{"compound": "ZnLiNaTe2", "space_group": "P3m1", "method": "mTASK", "hole mass (harmonic mean over directions) [m_e]": 0.567}
{"compound": "Pb2BaCs2Te4", "space_group": "C2/m", "method": "r²SCAN", "hole mass (harmonic mean over directions) [m_e]": 1.137}
{"compound": "Cu2AlGaO4", "space_group": "R-3m", "method": "r2SCAN+D3(BJ)-ATM", "remark": "doubtful", "hole mass (harmonic mean over directions) [m_e]": 1.981}
{"compound": "Zn3LiKO4", "space_group": "Cm", "system": "(001) biaxial strain, ε = +1%", "method": "LDA", "hole mass (harmonic mean over directions) [m_e]": 1.081}
{"compound": "B-Ta2O5", "space_group": "C2/c", "system": "(100) biaxial strain, ε = +1%", "method": "PBEsol", "remark": "doubtful", "hole mass (harmonic mean over directions) [m_e]": 4.100}
{"compound": "SnCd6S3Se4", "space_group": "Cm", "system": "constrained to the Pb6SnS3Se4 lattice", "method": "PBEsol", "hole mass (harmonic mean over directions) [m_e]": 0.890}
{"compound": "Y2O2Te", "space_group": "I4/mmm", "system": "+2% biaxial strain in the (110) plane", "method": "LDA", "hole mass (harmonic mean over directions) [m_e]": 0.427}
{"compound": "C10H8N6", "space_group": "P21/c", "system": "[100]–[010] shear strain: +2.25%", "method": "r2SCAN+D4", "remark": "doubtful", "hole mass (harmonic mean over directions) [m_e]": 3.340}
{"compound": "CaCd2S3", "space_group": "C2/m", "system": "on the lattice of CaMg2S3", "method": "PBEsol", "hole mass (harmonic mean over directions) [m_e]": 0.429, "shear modulus (Hill average) [GPa]": 41.88, "Young's modulus (Hill average) [GPa]": 110.9, "Poisson's ratio (Hill average)": 0.324, "longitudinal speed of sound in a polycrystal [km/s]": 5.531}
{"compound": "Sr3Ge2O7", "space_group": "I4/mmm", "system": "+3% [110] uniaxial strain", "method": "PBEsol", "hole mass (harmonic mean over directions) [m_e]": 1.383, "energy relative to the unstrained cell [meV/atom]": 7.670, "uniaxial stress, positive in tension [GPa]": 6.835}
{"compound": "ordered In0.25Ga0.25Al0.5N", "space_group": "C2/m", "method": "TASK", "hole mass (harmonic mean over directions) [m_e]": 0.830}
{"compound": "C2H6N10S2", "space_group": "P-1", "method": "r2SCAN-L", "hole mass (harmonic mean over directions) [m_e]": 1.661}
{"compound": "BAlN2", "space_group": "Pca21", "system": "(001) biaxial strain, ε = -1.5%", "method": "LDA", "hole mass (harmonic mean over directions) [m_e]": 0.641}
{"compound": "SnPtS2Se2", "space_group": "Pm", "method": "rev-vdW-DF2", "hole mass (harmonic mean over directions) [m_e]": 0.603}
{"compound": "C6H2B2Cl2S4", "space_group": "P-1", "system": "under 2 GPa", "method": "optB88-vdW", "remark": "doubtful", "hole mass (harmonic mean over directions) [m_e]": 2.170}
{"compound": "Bi2Sr3S6", "space_group": "R-3m", "method": "TASK", "hole mass (harmonic mean over directions) [m_e]": 2.402}
{"compound": "ZnAg2Hf2F14", "space_group": "C2/m", "method": "PBEsol", "remark": "doubtful: the gap is so narrow that the bands may be inverted", "hole mass (harmonic mean over directions) [m_e]": 1.884}
{"compound": "HgZnBeSe3", "space_group": "Cm", "method": "TM", "hole mass (harmonic mean over directions) [m_e]": 0.280}
{"compound": "C14Cl8S2", "space_group": "P21/c", "method": "rVV10", "hole mass (harmonic mean over directions) [m_e]": 1.906}
{"compound": "WNbAgO6", "space_group": "P-421m", "method": "r²SCAN", "remark": "doubtful", "hole mass (harmonic mean over directions) [m_e]": 4.066}
{"compound": "ordered PbZr0.5Ti0.5O3", "space_group": "Fm-3m", "method": "r2SCAN+rVV10", "hole mass (harmonic mean over directions) [m_e]": 0.466}
{"compound": "K2TeI2Br2", "space_group": "Pmmn", "method": "r²SCAN", "remark": "doubtful", "hole mass (harmonic mean over directions) [m_e]": 3.326}
{"compound": "CI3F3Si", "space_group": "C2/m", "system": "at 4.5 GPa", "method": "r2SCAN+D3(BJ)+SOC", "hole mass (harmonic mean over directions) [m_e]": 1.385}
{"compound": "SnNa2BrI3", "space_group": "I4mm", "method": "vdW-DF-C09", "hole mass (harmonic mean over directions) [m_e]": 0.135}
{"compound": "PSiF7", "space_group": "P-1", "method": "rVV10", "remark": "doubtful", "hole mass (harmonic mean over directions) [m_e]": 8.952}
{"compound": "CIN", "space_group": "Pmmn", "system": "under 1.5 GPa", "method": "PBEsol+D3(BJ)", "hole mass (harmonic mean over directions) [m_e]": 0.760}
{"compound": "C7H5Br2NO2", "space_group": "P-1", "system": "under 3 GPa", "method": "r2SCAN+D3(BJ)-ATM", "remark": "doubtful", "hole mass (harmonic mean over directions) [m_e]": 2.325}
{"compound": "ordered PbCdS0.5Se1.5", "space_group": "Cm", "method": "GLLB-SC", "hole mass (harmonic mean over directions) [m_e]": 0.529}
{"compound": "ordered Mg0.2Zn0.8S0.2Se0.8", "space_group": "R3m", "system": "(10-10) biaxial strain, ε = +0.75%", "method": "PBEsol", "hole mass (harmonic mean over directions) [m_e]": 0.315, "energy relative to the unstrained cell [meV/atom]": 0.757, "mean in-plane stress, positive in tension [GPa]": 0.803}
{"compound": "Mn2HfBa3O9", "space_group": "P-3m1", "system": "[0001]–[11-20] shear strain: +3%", "method": "PBEsol", "remark": "doubtful", "hole mass (harmonic mean over directions) [m_e]": 2.524}
{"compound": "Hf2Sn3S10", "space_group": "P-3m1", "method": "MS-B86bl", "hole mass (harmonic mean over directions) [m_e]": 1.061}
{"compound": "AlKFr2Cl6", "space_group": "Fm-3m", "method": "PBEsol", "remark": "doubtful", "hole mass (harmonic mean over directions) [m_e]": 2.358}